Calculated properties

With r2SCAN meta-GGA, we obtain for the Pb(Ga) defect in cubic gallium aluminum phosphide (GaAl3P4) (P-43m) (atomically ordered alloy) a unpaired electrons (charge +1) of 0.0, a unpaired electrons (charge 0) of 1 and a unpaired electrons (charge -1) of 0.0.

Calculations on the Ag(i) defect in magnesium aluminate spinel with r2SCAN meta-GGA (remark: the spin is unsure; a lower state may be missing) yield a unpaired electrons (charge +4) of 1, a unpaired electrons (charge +3) of 2, a unpaired electrons (charge +2) of 1, a unpaired electrons (charge +1) of 0.0, a unpaired electrons (charge -1) of 0.0 and a local moment on the Ag atom (charge +4, in its PAW sphere) of 0.33 μB.